IrAl (Pm-3m), anti-phase boundary on the (112) plane, with a shift of 1/2[11-1], after sliding sideways from the ideal structure / r2SCAN (remark: rough) / excess volume per unit fault area, ΔV/A: 0.29 Å
the gas-phase reaction TaO(NMe2)3 → TaO(NMe2)2 + NMe2 / a collision-limit estimate on ωB97M-V//PBE0-D3(BJ) (remark: not checked against measurements) / upper limit of log10 k∞ (k∞ in s⁻¹) at 200 °C: -21.8 / upper limit of log10 k∞ (k∞ in s⁻¹) at 300 °C: -14.5 / upper limit of log10 k∞ (k∞ in s⁻¹) at 400 °C: -9.4
iridium (Ir) (Fm-3m), freestanding 2.32-nm-thick (110)-oriented thin film, 17 atomic layers, 300 K, current along [001] / PBEsol on rescaled r²SCAN geometries (remark: not checked against measurements) / width-normalised Sharvin conductance G_Sh/W: 38.6 G₀/nm / ballistic electrical conductance divided by cross-section area: 1.30 ×10¹⁵ S/m² / ratio of ballistic conductance per cross-sectional area to that of the bulk: 0.631 / σ/σ_bulk (same constant τ): 0.369
CHCCHCHCC* → CHCCH* + CHCC* on Si-terminated PtSi(011) (b < a < c) / rev-vdW-DF2 (remark: not checked against measurements) / reaction energy with each species adsorbed separately: 0.88 eV
the reaction cyclo[C(CHCH3)CHCHCHCH]* + O* → cyclo[C(CHCH2)CHCHCHCH]* + OH* on Rh(111) / rev-vdW-DF2 (remark: not checked against measurements) / reaction energy with each species adsorbed separately: 0.14 eV
cubic aluminum phosphide, Co replacing Al (CoAl), with the pure elements as reservoirs / r²SCAN with HSE06 band edges (remark: not checked against measurements) / midgap formation energy: 2.21 eV / stable charge state q at midgap E_F: -1 e
calcium- and zirconium-codoped wurtzite AlN, with 16.7% and 16.7% of cation sites occupied, respectively, (0001) film at +2% biaxial strain, one quasi-random Al32Ca8Zr8N48 cell / r²SCAN+rVV10 (remark: not checked against measurements) / stiffened longitudinal acoustic velocity along c: 7.95 km/s
the aqueous equilibrium [MoOF2(OH)2]⁻ + HF ⇌ [MoOF3(OH)(H2O)]⁻ / r²SCAN-D4/SMD//B3LYP-D4 with 12 explicit outer waters (remark: not checked against measurements, and ωB97M-V/SMD's mean absolute error on binding constants is 1.8 log units) / log K at 25 °C: 3.1